Calculated properties

Crystal	Case	Functional	Remark	Switching barrier [meV per formula unit]
wurtzite-structure ZnO with 25% of its cation sites occupied by Ca	(0001)-oriented film at 0% biaxial strain, single Zn36Ca12O48 special quasirandom structure, lowest unconstrained polarization-switching path found for 48 formula units	HSE06 on r2SCAN+rVV10 geometries	not checked against measurements	38.0